compound, system, method, remark, quadrupole coupling C_Q of ¹⁷O [MHz]
amorphous Ga-Zn-O with Ga:Zn = 1:1, "O atom (bonded to 1 Ga and 3 Zn; 3.85 Å from the defect) at an O vacancy with one H 2.2 Å away (charge -1; as H on metal; the missing O was bonded to 1 Ga and 3 Zn; the metals nearest to the vacant site are Ga at 1.5 Å, Zn at 1.7 Å, Zn at 1.8 Å, Zn at 2.0 Å and Ga at 3.3 Å)", HSE06 on r2SCAN geometries, such values missed their lab check; a learned potential made the glass; metals trap two of the electrons, -3.20
a-In–Ga–Zn–O with cation ratio In:Ga:Zn = 3:1:1, "O atom (bonded to 3 In and 1 Zn; 2.34 Å from the defect) at an O vacancy holding one H (charge +1; as H on metal; the missing O was bonded to 2 In, 1 Ga and 1 Zn; nearest metals Ga at 1.8 Å, Zn at 2.3 Å, In at 2.6 Å, In at 2.9 Å and In at 3.1 Å)", HSE06 on r2SCAN geometries, such values missed their lab check; a learned potential made the glass, 4.19